AgHg2GaS4 (silver mercury gallium sulfide) (I-42m) (+2% biaxial strain in the (001) plane) was studied in r²SCAN+SOC, where its energy relative to the unstrained structure equals 2.801 meV per atom and its average in-plane stress (tensile positive) equals 0.943 GPa.
intermetallic Ta2CuAgAl2 (C2/m) was studied in HSE06, where its density of electronic states g(E) within roughly 0.4 eV on either side of the Fermi level equals 0.401 states/eV per atom and its E_mix (ref. TaCuAl and TaAgAl, both Imma) equals 5.357 meV per atom.
In6O12Sr4Te (I-43m) was studied in MACE-MPA-0 (machine-learned potential), where its polycrystalline shear modulus in the Voigt-Reuss-Hill approximation equals 7.08 GPa, its Hill Young's modulus EH equals 20.35 GPa, its elastic constant C11 equals 60.06 GPa, its elastic constant C12 equals 50.90 GPa, its elastic constant C44 equals 9.49 GPa and its Poisson's ratio νH in the Hill approximation equals 0.437.
Within PBEsol, InGaZnO4 (indium gallium zinc oxide) (R3m) (-0.75% uniaxial strain along [1-100]) is found to have a cell volume per atom of 11.6 Å^3/atom.
Mg2VO3 (magnesium vanadium oxide) (C2/m) was studied in r2SCAN, where its electron effective mass equals 0.41 m_0.
intermetallic NbMoPd (P4/nmm) was studied in TM, where its cell volume per atom equals 16.0 Å^3/atom.
Within PET-OMAD-S (machine-learned potential), AlAsGa3Sb3 (P3m1) is found to have a cell volume per atom of 27.2 Å^3/atom.
Within LDA, C2Ge5Sn (Cmm2) is found to have a cell volume per atom of 17.2 Å^3/atom.
intermetallic Hf2GaZn3 (R-3m) was studied in v2-sregTM, where its density of electronic states g(E) within roughly 0.2 eV on either side of the Fermi level equals 0.780 states/eV per atom.
AlB2-type HfB2 (P6/mmm) (+1.5% uniaxial strain along [11-20]) was studied in HSE06 (remark: without LO-TO splitting), where its highest Γ-point phonon frequency equals 827 cm⁻¹.
Within PBEsol, C2FeMnY4Zn2 (I4/mmm) is found to have a total magnetic moment per atom of 0.05 Bohr magnetons per atom.
Within r2SCAN, FLu2NSe (C2/m) is found to have a calculated density of 8.835 g/cm^3, a mean NN distance of 2.342 Å, a cell length a of 12.52 Å, a lattice constant b of 3.744 Å, a lattice constant c of 9.087 Å and an angle β between the conventional lattice vectors a and c of 125.4 °.
CaSe4SiTl2 (I-42m) was studied in GLLB-SC, where its orientationally averaged effective hole mass (harmonic average) equals 0.734 m_0.
K2BaMo2O8 (potassium barium molybdenum oxide) (R-3m) (+2% uniaxial strain along [1-100]) was studied in r2SCAN, where its average transverse strain equals -0.554 %.
Within HSE06, BaPbPtO3 (barium lead platinum oxide) (C2/m) (remark: doubtful: this method may have relaxed the cell to another structure than the given one) is found to have a calculated VBM–CBM gap of 2.07 eV.
Pt3Se4Te2 (P3m1) (-0.8% uniaxial strain along [11-20]) was studied in rVV10, where its cell volume per atom equals 23.2 Å^3/atom.
Within LDA, CoGa2Al6 (P-62m) is found to have a cell volume per atom of 15.2 Å^3/atom.
intermetallic WCoPt (Imm2) (+1% uniaxial strain along [010]) was studied in HSE06, where its cell volume per atom equals 13.5 Å^3/atom.
Within EAM (force field), intermetallic ZrAuAl (F-43m) (+2% biaxial strain in the (001) plane, other dimensions held) is found to have an energy relative to the unstrained structure of 8.398 meV per atom and an average in-plane stress (tensile positive) of 2.877 GPa.
Within evGW@r²SCAN, Mg5CdZn2O8 (magnesium cadmium zinc oxide) (P4/mmm) is found to have a calculated lowest direct bandgap of 5.395 eV.
Within rev-vdW-DF2, Li2PdSb (F-43m) is found to have a density of electronic states g(E) within roughly 0.2 eV on either side of the Fermi level of 0.332 states/eV per atom and a mean Fermi speed of 7.747 10⁵ m/s.
Ru (-1.5% uniaxial strain along [0001]) was studied in LDA (remark: doubtful), where its energy relative to the unstrained structure equals 5.822 meV per atom.
AgAl3P2Te2 (P-4m2) was studied in PET-MAD-S 1.6 (machine-learned potential) (remark: without LO-TO splitting), where its highest Γ-point phonon frequency equals 421 cm⁻¹.
Within r2SCAN, intermetallic Fe7Pt (Im-3m) (on the lattice of Fe7Ni) is found to have a density of electronic states g(E) within roughly 0.2 eV on either side of the Fermi level of 0.315 states/eV per atom, a spin polarization near the Fermi level of -23.47 % and a maximum local spin moment of 2.872 Bohr magnetons.